DFT results

D019 Fe3Ge | PET-OMATPES, in a cluster expansion on structures that the potential relaxed and DFT didn't | disordering temperature by a learned potential's cluster expansion: 1747 K | temperature of full disorder by a learned potential's cluster expansion: 1848 K | share of antisites at 1000 K by a learned potential's cluster expansion: 0.0 % | ordering energy by a learned potential's cluster expansion: 121 meV per atom
Ca6Hg2Mg in Immm, pair: Hg Mg | PET-MAD, in a cluster expansion on structures that the potential relaxed and DFT didn't | disordering temperature by a learned potential's cluster expansion: 1982 K | share of antisites at 1000 K by a learned potential's cluster expansion: 9.1 % | ordering energy by a learned potential's cluster expansion: 37 meV per atom
Al4BaPt3Zn in Cmcm, pair: Al Zn | PET-MAD, in a cluster expansion on structures that the potential relaxed and DFT didn't | disordering temperature by a learned potential's cluster expansion: 351 K | temperature of full disorder by a learned potential's cluster expansion: 2240 K | share of antisites at 1000 K by a learned potential's cluster expansion: 60.9 % | ordering energy by a learned potential's cluster expansion: 11 meV per atom
LiMnO2 in P21/c, pair: Li Mn | PET-OMATPES, in a cluster expansion on structures that the potential relaxed and DFT didn't | disordering temperature by a learned potential's cluster expansion: 1420 K | temperature of full disorder by a learned potential's cluster expansion: 1446 K | share of antisites at 1000 K by a learned potential's cluster expansion: 0.6 % | ordering energy by a learned potential's cluster expansion: 57 meV per atom
Al2Be10C5N2 in R3m, pair: C N | PET-MAD, in a cluster expansion on structures that the potential relaxed and DFT didn't (remark: or higher) | disordering temperature by a learned potential's cluster expansion: 4000 K | temperature of full disorder by a learned potential's cluster expansion: 4000 K
CoCu2MnS4 in I-4, pair: Co Mn | PET-OMATPES, in a cluster expansion on structures that the potential relaxed and DFT didn't | disordering temperature by a learned potential's cluster expansion: 277 K | temperature of full disorder by a learned potential's cluster expansion: 289 K | share of antisites at 1000 K by a learned potential's cluster expansion: 50 % | ordering energy by a learned potential's cluster expansion: 5 meV per atom
gamma′-GaNi3, pair: Ga Ni | PET-OMATPES, in a cluster expansion on structures that the potential relaxed and DFT didn't | disordering temperature by a learned potential's cluster expansion: 1900 K | temperature of full disorder by a learned potential's cluster expansion: 2060 K | share of antisites at 1000 K by a learned potential's cluster expansion: 0.2 % | ordering energy by a learned potential's cluster expansion: 113 meV per atom
LiMnPdGe in F-43m, pair: Li Mn | PET-OMATPES, in a cluster expansion on structures that the potential relaxed and DFT didn't | disordering temperature by a learned potential's cluster expansion: 484 K | temperature of full disorder by a learned potential's cluster expansion: 2871 K | share of antisites at 1000 K by a learned potential's cluster expansion: 35 % | ordering energy by a learned potential's cluster expansion: 14 meV per atom
InNi4Tm in F-43m, pair: In Tm | PET-OMat, in a cluster expansion on structures that the potential relaxed and DFT didn't | disordering temperature by a learned potential's cluster expansion: 3140 K | temperature of full disorder by a learned potential's cluster expansion: 3399 K | share of antisites at 1000 K by a learned potential's cluster expansion: 0.0 % | ordering energy by a learned potential's cluster expansion: 63 meV per atom
N2ScZr in P4/mmm, pair: Sc Zr | PET-MAD, in a cluster expansion on structures that the potential relaxed and DFT didn't | disordering temperature by a learned potential's cluster expansion: 141 K | temperature of full disorder by a learned potential's cluster expansion: 144 K | share of antisites at 1000 K by a learned potential's cluster expansion: 50 % | ordering energy by a learned potential's cluster expansion: 6 meV per atom
Na2O6RuTa in P21/c, pair: Ru Ta | PET-OMATPES, in a cluster expansion on structures that the potential relaxed and DFT didn't | disordering temperature by a learned potential's cluster expansion: 868 K | temperature of full disorder by a learned potential's cluster expansion: 926 K | share of antisites at 1000 K by a learned potential's cluster expansion: 50 % | ordering energy by a learned potential's cluster expansion: 10 meV per atom